Q: What does HSE06@PBE give for a 2D form of GeS4Sn [P2/m] (N = 2 layers)?
A: The VBM depth below vacuum is 7.0 eV.

Task: estimate the WC result for Mg2O3Zn (001) [Immm] (9.1-Å-thick slab).
Answer: VBM depth below vacuum 4.2 eV

Task: estimate the RPBE result for rocksalt SSr (110) [Fm-3m] (12.8-Å-thick slab).
Answer: VBM depth below vacuum 4.0 eV

Q: What does DFT (PBEsol) give for the (10-10) surface of wurtzite ZnSe [P63mc] (3.4 Å film)?
A: The VBM depth below vacuum is 5.7 eV.
Experimentally, ZnSe (F-43m) has an ionisation energy of 6.76 eV.

Q: What does r2SCAN meta-GGA give for the (001) surface of rock-salt PbSe [Fm-3m] (15.6 Å film)?
A: The VBM depth below vacuum is 4.6 eV.

Task: estimate the r2SCAN meta-GGA result for Al4GaSb5 (11-20) [R3m] (6.5-Å-thick slab).
Answer: VBM depth below vacuum 5.1 eV

Q: What does DFT (PBEsol) give for AlAs2Ga3Sb2 (11-20) [P3m1] (10.5-Å-thick slab)?
A: The VBM depth below vacuum is 4.9 eV.

Q: What does DFT (PBEsol) give for thortveitite-type In2O7Si2 (110) (10.4-Å-thick slab)?
A: The VBM depth below vacuum is 7.3 eV.

Q: What does revPBE+D3(BJ) give for AlN (110) [F-43m] (15.5-Å-thick slab)?
A: The VBM depth below vacuum is 5.5 eV.
Experiment gives AlN (P63mc) an ionisation energy of 9.5 eV (air-exposed epitaxial film, unchanged after sputter and anneal, synchrotron ARUPS).

Q: What does DFT (PBEsol) give for α-Al2O3 (0001) (6.6-Å-thick slab)?
A: The VBM depth below vacuum is 7.0 eV.

Q: What does PBE+D4 give for the (111) surface of antifluorite Rb2S [Fm-3m] (4.5 Å film)?
A: The VBM depth below vacuum is 2.8 eV.

Q: What does r2SCAN meta-GGA give for the (11-20) surface of Y2OTe2 [P-6m2] (6.0 Å film)?
A: The VBM depth below vacuum is 4.5 eV.

Q: What does HSE06@PBE give for the (100) surface of Al5P3As2 [Imm2] (7.9 Å film)?
A: The VBM depth below vacuum is 6.0 eV.

Q: What does DFT (PBEsol) give for the (100) surface of CdSn2O3 [C2/m] (13.7 Å film)?
A: The VBM depth below vacuum is 4.3 eV.

Task: estimate the DFT (PBEsol) result for the (100) surface of InAl2P2As [Imm2] (8.0 Å film).
Answer: VBM depth below vacuum 5.4 eV

Task: estimate the DFT (PBE) result for the (100) surface of SiSn [Pmm2] (10.7 Å film, hydrogen-capped).
Answer: VBM depth below vacuum 4.5 eV